DFT results

orthorhombic AlGa2P3(100) in Imm2, #44, 3.9 Å thick | HSE06@PBE | computed smallest direct gap: 2.959 eV